DFT results

crystal, method, remark, "ΔEf (vs. CH4(g), H2O(g), H2(g)) [eV]"
adsorbed CCHCCHO on Ru(10-11), optB88-vdW//rev-vdW-DF2, the same calculation in rev-vdW-DF2 missed its lab check, 3.66